First-principles data

1. gas-phase proton-transfer reaction WH₂Cl₃ + H₂ → WH₃Cl₂ + HCl: PBE0-D3(BJ)//ωB97X-D3(BJ) (remark: the same calculation in ωB97M-V missed its lab check on activation energies; the saddle lies below the separated products; a structure keeps a stray imaginary mode; strong spin-orbit coupling is left out) activation enthalpy ΔH‡ at 298 K for the doublet pathway from isolated reactants 84.1 kJ/mol
2. the gas-phase protolysis Ti(CH3CH(CH3)O)4 + HCl → Ti(CH3CH(CH3)O)3Cl + CH3CH(CH3)OH: ωB97M-V//ωB97X-D3(BJ) (remark: this method missed its lab check on activation energies; the saddle lies below the separated products) enthalpic barrier at 298 K from infinitely separated reactants along the singlet reaction path -30.5 kJ/mol
3. gas-phase oxidative addition Cu(hfac) + CH3CH2I → Cu(C2H5)(hfac)I, hfac: hexafluoroacetylacetonate: r2SCAN-D4//ωB97X-D3(BJ) (remark: the same calculation in ωB97M-V missed its lab check on activation energies; backside and radical paths weren't searched) enthalpic barrier at 298 K from infinitely separated reactants along the singlet reaction path -93.6 kJ/mol
4. gas-phase proton-transfer reaction GeCl₃NH₂ + NH₃ → GeCl₂(NH₂)₂ + HCl: ωB97M-V//ωB97X-D3(BJ) (remark: this method missed its lab check on activation energies; the saddle lies below the separated products) enthalpic barrier at 298 K from infinitely separated reactants along the singlet reaction path 31.6 kJ/mol
5. protolysis reaction VCl₄(g) + (CH₃)₂NNH₂(g) → V(CH₃N(CH₃)NH)Cl₃(g) + HCl(g): PW6B95-D3(BJ)//ωB97X-D3(BJ) (remark: the same calculation in ωB97M-V missed its lab check on activation energies) activation enthalpy ΔH‡ at 298 K for the doublet pathway from isolated reactants -21.8 kJ/mol
6. gas-phase abstraction Mo((CH3)3CN)2Cl2 + OH → Mo(CH3C(CH2)(CH3)N)((CH3)3CN)Cl2 + H2O: r2SCAN-D4//ωB97X-D3(BJ) (remark: the same calculation in ωB97M-V missed its lab check on activation energies) activation enthalpy ΔH‡ at 298 K for the doublet pathway from isolated reactants -34.9 kJ/mol
7. gas-phase reaction Ru(cymene) + C6H5OH → RuH(OC6H5)(cymene), second reactant: a molecular model of a phenolic hydroxyl; surface modeled: an oxidised carbon mask, or a resist; cymene: p-cymene: PBE0-D3(BJ)//ωB97X-D3(BJ) (ωB97X-V for some structures) (remark: not checked against measurements; another of the model's groups binds in the highest saddle, which may lie too low) enthalpy of activation at 298 K (triplet pathway, from separated reactants) -10.1 kJ/mol
8. gas-phase proton-transfer reaction SiCl₃OCH₃ + CH₃OH → SiCl₂(OCH₃)₂ + HCl: ωB97M-V//ωB97X-D3(BJ) (remark: this method missed its lab check on activation energies) enthalpic barrier at 298 K from infinitely separated reactants along the singlet reaction path 55.4 kJ/mol
9. gas-phase oxidative addition NbCp(CO)3 + CH3CH2I → Nb(C2H5)CpI(CO)3: ωB97M-V//ωB97X-D3(BJ) (remark: this method missed its lab check on activation energies; backside and radical paths weren't searched) enthalpic barrier at 298 K from infinitely separated reactants along the singlet reaction path 29.3 kJ/mol
10. gas-phase protolysis of Rh(hfac)(CO)₂ by HI to RhI(CO)₂ + H(hfac), Hhfac: hexafluoroacetylacetone (enol), hfac: hexafluoroacetylacetonate: PBE0-D3(BJ)//ωB97X-D3(BJ) (remark: the same calculation in ωB97M-V missed its lab check on activation energies) enthalpic barrier at 298 K from infinitely separated reactants along the singlet reaction path 57.1 kJ/mol
11. abstraction Pt(CH₃)₂(CO)₂(g) + OH(g) → Pt(CH₂)(CH₃)(CO)₂(g) + H₂O(g): PBE0-D3(BJ)//ωB97X-D3(BJ) (remark: the same calculation in ωB97M-V missed its lab check on activation energies) activation enthalpy ΔH‡ at 298 K for the doublet pathway from isolated reactants -15.5 kJ/mol
12. gas-phase insertion NbH3Cp2 + SiCl2 → NbH2(SiHCl2)Cp2: r2SCAN-D4//ωB97X-D3(BJ) (remark: the same calculation in ωB97M-V missed its lab check on activation energies) enthalpic barrier at 298 K from infinitely separated reactants along the singlet reaction path -54.9 kJ/mol
13. gas-phase addition W((CH₃)₃CN)2(N(CH₃)₂)2 + NH₃ → W((CH₃)₃CNH)((CH₃)₃CN)(N(CH₃)₂)2(NH₂): PBE0-D3(BJ)//ωB97X-D3(BJ) (remark: not checked against measurements) enthalpic barrier at 298 K from infinitely separated reactants along the singlet reaction path 77.4 kJ/mol
14. gas-phase protonolysis MoO₂I₂ + (CH₃)₃CNH₂ → MoO₂((CH₃)₃CNH)I + HI: PW6B95-D3(BJ)//ωB97X-D3(BJ) (remark: the same calculation in ωB97M-V missed its lab check on activation energies) enthalpic barrier at 298 K from infinitely separated reactants along the singlet reaction path 37.5 kJ/mol
15. gas-phase metathesis reaction Ta(N(CH₃)₂)5 + Si₂H₆ ⟶ TaH(N(CH₃)₂)4 + CH₃N(CH₃)SiH₂SiH₃: PW6B95-D3(BJ)//ωB97X-D3(BJ) (remark: not checked against measurements) enthalpic barrier at 298 K from infinitely separated reactants along the singlet reaction path 31.9 kJ/mol
16. gas-phase proton-transfer reaction MoO(OH)₃Cl + H₂O → MoO(OH)₄ + HCl: r2SCAN-D4//ωB97X-D3(BJ) (remark: the same calculation in ωB97M-V missed its lab check on activation energies; the saddle lies below the separated products) enthalpic barrier at 298 K from infinitely separated reactants along the singlet reaction path -10.1 kJ/mol